DFT results

[GW (G₀W₀@r2SCAN)] CaH2PbO2Br2 (space group Cm, No. 8), N_O (3-fold site), 1 in 8: calculated electronic gap between occupied and empty levels = 2.098 eV
[GGA-PBEsol] CmPd3, (111) film, about 7 Å thick (remark: not the ground state): total magnetic moment per atom = 1.8 Bohr magnetons per atom
[HISS] Ba-Sr compound Ba5Sr4 (space group I4/mmm, No. 139), (100) slab, 21.5 Å film (remark: doubtful: it includes the strain energy of another functional's geometry): specific surface energy = 0.3 J/m2
[r²SCAN] Rh4Pd (space group Immm), (001) surface, 20.2 Å film: specific surface energy = 2.6 J/m2
[LDA] Mg-Y-Au compound Mg3Y2Au4 (space group P-3m1, No. 164): DOS within ~0.2 eV of EF = 0.552 states/eV per atom
[PET-OMAD-S (machine-learned potential)] strontium copper rhodium antimonide (SrCuRhSb2) (space group P4/nmm, No. 129): softest optical mode frequency at q = 0 (negative if unstable) = -28.48 1/cm
[MACE-MPA-0 (machine-learned potential)] Ti4GaGeN2 (space group P-6m2, No. 187), Pb_Ga, 1 in 4: ΔE_sub = 1.2 eV
[r²SCAN] Ba2HfS2Se2 (space group I4/mmm, No. 139), (001) slab, 16.2 Å film: specific surface energy = 0.3 J/m2
[PBEsol+DMFT] Heusler MnCo2Si (space group Fm-3m), In substituting for Co, 12.5% In: maximum PM-phase persistent d-shell moment = 3.275 Bohr magnetons, largest instantaneous d-shell magnetic moment = 3.473 Bohr magnetons
[r2SCAN+rVV10] Ta4Sn8Pt4PSe31 (space group P3m1): unit-cell parameter a = 7.434 Å, unit-cell parameter c = 24.04 Å
[mBEEF] Mn-Fe-Pt compound Mn6FePt (space group P4/mmm, No. 123) (remark: doubtful): DOS within ~0.4 eV of EF = 0.961 states/eV per atom, spin polarization around the Fermi energy = -11.03 %, maximum local spin moment = 3.061 Bohr magnetons
[MS-PBEl] Mg2Hf2SbAs (space group Cmcm, No. 63): DOS within ~0.4 eV of EF = 0.409 states/eV per atom, formation energy referenced to the I4/mmm phases of MgHfSb and MgHfAs = 20.04 meV atom⁻¹